HSE06 hybrid DFT gives Ge4Si7C (P3m1) a volume of 19.3 Å³ per atom. r2SCAN meta-GGA predicts that Al2GaP2As (I4mm) has a volume of 17.0 Å³ per atom. r2SCAN-L predicts that Li4OBr2 (I4/mmm) (+2% biaxial strain in the (110) plane) (remark: doubtful) has a hole conductivity effective mass (directional harmonic mean) of 2.499 mₑ. vdW-DF gives ZrSn2S6 (P-31m) a calculated direct gap Eg,dir of 0.540 eV.